Calculated properties

the gas-phase reaction Al(CH3CH(CH2)CH3)2(hfac) → Al(CH3CH(CH2)CH3)(CH3CHCH2)(hfac) + CH3, hfac: hexafluoroacetylacetonate | a collision-limit estimate on PBE0-D3(BJ) with Lindemann falloff (remark: not checked against measurements) | log10(k_max / s⁻¹) at 300 °C in 100 Pa N2, with k_max an upper bound on the rate constant -4.3
gas-phase reaction Al(acac)Cl2 → Al(CH3C(O)CHC(CH2)O)Cl2 + H, acac: acetylacetonate | a collision-limit estimate on r²SCAN-D4//PBE0-D3(BJ) with Lindemann falloff (remark: not checked against measurements) | log10(k_max / s⁻¹) at 300 °C in 100 Pa N2, with k_max an upper bound on the rate constant -16.8
gas-phase reaction CH3C(CH3)2CH3 → CH3C(CH3)CH3 + CH3 | a collision-limit estimate on CCSD(T)//PBE0-D3(BJ) with Lindemann falloff (remark: not checked against measurements) | log10(k_max / s⁻¹) at 300 °C in 100 Pa N2, with k_max an upper bound on the rate constant -12.7
gas-phase reaction Al(CH3)2Cl → Al(CH3)Cl + CH3 | a collision-limit estimate on CCSD(T)//PBE0-D3(BJ) with Lindemann falloff (remark: not checked against measurements) | log10(k_max / s⁻¹) at 300 °C in 100 Pa N2, with k_max an upper bound on the rate constant -13.8
the gas-phase reaction Al(CH3CH(CH2)CH3)2(dmap) → Al(CH3CH(CH2)CH3)(dmap) + CH3CH(CH2)CH3, dmap: 1-dimethylamino-2-propoxide | a collision-limit estimate on CCSD(T)//PBE0-D3(BJ) with Lindemann falloff (remark: not checked against measurements) | log10(k_max / s⁻¹) at 300 °C in 100 Pa N2, with k_max an upper bound on the rate constant -10.4
gas-phase reaction Al(N(CH3)2)2Cl → Al(N(CH3)2)2 + Cl | a collision-limit estimate on ωB97M(2)//PBE0-D3(BJ) with Lindemann falloff (remark: not checked against measurements) | log10(k_max / s⁻¹) at 300 °C in 100 Pa N2, with k_max an upper bound on the rate constant -29.3
gas-phase reaction Zn(C2H5)(dmap) → Zn(dmap) + C2H5, dmap: 1-dimethylamino-2-propoxide | a collision-limit estimate on ωB97M(2)//PBE0-D3(BJ) with Lindemann falloff (remark: not checked against measurements) | log10(k_max / s⁻¹) at 300 °C in 100 Pa N2, with k_max an upper bound on the rate constant -6.6
the gas-phase reaction TiBr3 → TiBr2 + Br | a collision-limit estimate on CCSD(T)//PBE0-D3(BJ) with Lindemann falloff (remark: not checked against measurements) | log10(k_max / s⁻¹) at 300 °C in 100 Pa N2, with k_max an upper bound on the rate constant -19.8
gas-phase reaction SiBr2(CH3)2 → SiBr(CH3)2 + Br | a collision-limit estimate on ωB97M(2)//PBE0-D3(BJ) with Lindemann falloff (remark: not checked against measurements) | log10(k_max / s⁻¹) at 300 °C in 100 Pa N2, with k_max an upper bound on the rate constant -19.8
the gas-phase reaction AlHCl2 → AlCl2 + H | a collision-limit estimate on ωB97M(2)//PBE0-D3(BJ) with Lindemann falloff (remark: not checked against measurements) | log10(k_max / s⁻¹) at 300 °C in 100 Pa N2, with k_max an upper bound on the rate constant -19.1
the gas-phase reaction AlH(CH3)2 → Al(CH3)2 + H | a collision-limit estimate on PBE0-D3(BJ) with Lindemann falloff (remark: not checked against measurements) | log10(k_max / s⁻¹) at 300 °C in 100 Pa N2, with k_max an upper bound on the rate constant -14.2
gas-phase reaction Al(EtCp)(CH3)2 → Al(CH3)3 + cyclo[C(CH2)CHCHCHCH] | transition-state theory on ωB97M(2)//PBE0-D3(BJ) with Lindemann falloff (remark: the same calculation in ωB97M-V missed its lab check on main-group rates; a bond opens before this saddle, over an unknown barrier) | log10(k_max / s⁻¹) at 300 °C in 100 Pa N2, with k_max an upper bound on the rate constant -5.5
gas-phase reaction Ru(Me-amd)2(CO)2 → Ru(Me-amd)(CO)2 + Me-amd, Me-amd: N,N'-dimethylacetamidinate | a collision-limit estimate on r²SCAN-D4//PBE0-D3(BJ) with Lindemann falloff (remark: not checked against measurements) | log10(k_max / s⁻¹) at 300 °C in 100 Pa N2, with k_max an upper bound on the rate constant -4.9
gas-phase reaction Al(CH3CH(CH3)O)(C2H5)2 → Al(CH3CH(CH3)O)(C2H5)(CH2) + CH3 | a collision-limit estimate on ωB97M-V//PBE0-D3(BJ) with Lindemann falloff (remark: not checked against measurements) | log10(k_max / s⁻¹) at 300 °C in 100 Pa N2, with k_max an upper bound on the rate constant -12.5
gas-phase reaction CH3NCO → CH3N + CO | a collision-limit estimate on CCSD(T)//PBE0-D3(BJ) with Lindemann falloff (remark: not checked against measurements; the products need a change of spin) | log10(k_max / s⁻¹) at 300 °C in 100 Pa N2, with k_max an upper bound on the rate constant -11.6
the gas-phase reaction Rh(EtCp)(cod) → Rh(CH3)(cod) + cyclo[C(CH2)CHCHCHCH], cod: 1,5-cyclooctadiene | transition-state theory on CCSD(T)//PBE0-D3(BJ) with Lindemann falloff (remark: the same calculation in ωB97M-V missed its lab check on main-group rates; the saddle lies below the separated products; a bond opens before this saddle, over an unknown barrier) | log10(k_max / s⁻¹) at 300 °C in 100 Pa N2, with k_max an upper bound on the rate constant -12.3